DFT results

| Formula | Space group | Case | Theory | Remark | Result |
|---|---|---|---|---|---|
| tetragonal CuGa3P2Se2 | P-4m2, tetragonal | temperature: 600, bands: hse06, carriers: holes, doping: 19 | r²SCAN's bands fitted to HSE06's (without spin-orbit coupling) | - | band gap of the bands used, in HSE06 1.57 eV |
| monoclinic MnTi2F9 | Cc, monoclinic | - | r²SCAN+U | the magnetic order is undecided | net magnetic moment 0.50 μB/atom |